Simulation summary

Compound, Space group, System, experiment, Theory, Remark, Result
beta-Si3N4, -, "ε_[0001] = +2%, uniaxial", -, DFT (r2SCAN), -, average strain perpendicular to the loading direction -0.360 %
Ta2HfMoP4, Pmm2, -, -, SCAN, -, density of states N(E) averaged over approximately E_F ± 0.2 eV 0.216 states/eV per atom
La3Ge, I4/mmm, -, -, PET-OMAD-S (machine-learned potential), without LO-TO splitting, maximum zone-center phonon frequency (no LO-TO splitting) 111 cm⁻¹
SnPb5S6, P-31m, -, -, PET-OMat-S (machine-learned potential), -, lowest ω_opt(Γ) (< 0 if imaginary) -86.26 cm⁻¹
BaCu2HfS4, I222, "ε_[100] = -2.4%, uniaxial", -, DFT (PBEsol), -, "E(ε) − E(0) 2.848 meV/atom; σ (uniaxial, tension positive) -1.662 GPa"
In7P2As3Sb2, R3m, "ε_[1-100] = -2.25%, uniaxial", -, DFT (PBEsol), -, V/N 28.9 Å³ per atom
TiPtCu2, I4/mmm, -, -, DFT (PBEsol), -, lowest ω_opt(Γ) (< 0 if imaginary) 144.8 cm⁻¹; phonon-limited basal-plane resistivity at 300 K 32.56 μΩ cm; 300 K lattice-scattering resistivity along c 78.31 μΩ cm; electron-phonon coupling constant λ 0.704; 300 K electron mean free path 4.617 nm
Zr2Se3Te, P3m1, -, -, rVV10, -, lowest ω_opt(Γ) (< 0 if imaginary) 24.48 cm⁻¹
Gd3InO, P-4m2, -, -, DFT (PBEsol), -, bulk modulus 84 GPa
RhZn2Al6, P-62m, -, -, DFT (r2SCAN), -, intrinsic resistivity at 300 K 17.6 μΩ cm
CaMgAu2Al, F222, -, -, HSEsol, -, V/N 20.9 Å³ per atom
AuSnSb, Pmn21, cell parameters taken from NiSnSb, -, HSE12s, -, density of states N(E) averaged over approximately E_F ± 0.2 eV 0.356 states/eV per atom
ScNb2Mo, Immm, -, -, PET-MAD-S 1.6 (machine-learned potential), -, V/N 18.5 Å³ per atom
Cr2Pt, Fd-3m, -, -, DFT (r2SCAN), -, calculated bandgap 0.00 eV
Pd3Pt, I4/mmm, -, -, DFT (PBEsol), -, intrinsic resistivity at 300 K 11.3 μΩ cm
TaVB4, P6/mmm, "SL with (m, n) = (1, 1)", -, DFT (PBEsol), doubtful: two programs disagree under PBEsol, intrinsic resistivity at 300 K 10.2 μΩ cm
Rb3K3TeS2Se3, R3, "ε_[1-100] = -0.75%, uniaxial", -, AM05, -, calculated lowest direct band-gap energy E_dir 1.124 eV
Ti6Ru2CoNiCu2, I4mm, -, -, DFT (PBEsol), -, V/N 13.7 Å³ per atom
Zn3HgSe2STe, Pm, -, -, hybrid DFT (HSE06), -, formation energy from the elements -0.64 eV per atom
columbite TiO2, -, -, "TiO2 (rutile, P42/mnm): highest zone-centre phonon 826 cm⁻¹ (single crystal, B2g mode)", DFT (r2SCAN), without LO-TO splitting, maximum zone-center phonon frequency (no LO-TO splitting) 823 cm⁻¹
RbNaAg2Te2, P-3m1, -, -, hybrid DFT (HSE06), -, calculated lowest direct band-gap energy E_dir 1.270 eV
CdZn3S2Se2, Amm2, -, -, OFR2, -, formation energy from the elements -0.77 eV per atom
Ca2La4Mn2ON, I4/mmm, -, -, DFT (r2SCAN), -, D_calc 5.051 g/cc; mean nearest-neighbour distance 2.658 Å; unit-cell parameter a 7.279 Å; c-axis length 9.627 Å; mean distance d_avg of the 12 nearest atoms from the Mn site 3.563 Å
InGaSb2, Pmc21, -, "Ga0.5In0.5Sb (alloy, F-43m): band gap 0.34 eV", HSEsol, -, calculated bandgap 0.31 eV
Zr2InC MAX phase, P63/mmc, -, -, AM05, -, calculated bandgap 0.00 eV
Ba3La4O9, R32, -, -, DFT (LDA), -, calculated bandgap 2.77 eV
Mo5Al, Cmmm, cell parameters taken from Ta5Al, -, PET-MAD-S 1.6 (machine-learned potential), without LO-TO splitting, maximum zone-center phonon frequency (no LO-TO splitting) 284 cm⁻¹
HfTe, P-6m2, -, -, DFT (LDA), -, V/N 22.1 Å³ per atom
MgYCuGa, F-43m, -, -, BEEF-vdW, -, calculated bandgap 0.00 eV
Sr4Sc4In3Ga, I4mm, "+2% uniaxial strain along [110], other dimensions held", -, DFT (r2SCAN), -, "density of states N(E) averaged over approximately E_F ± 0.4 eV 0.595 states/eV per atom; E(ε) − E(0) 2.960 meV/atom; σ (uniaxial, tension positive) 1.512 GPa"
BaNbCuAs2, I-4m2, -, -, rSCAN, doubtful: it includes the strain energy of another functional's geometry, formation energy from the elements -0.74 eV per atom
MgGa2Se4, P-42m, -, -, DFT (r2SCAN), -, V/N 25.4 Å³ per atom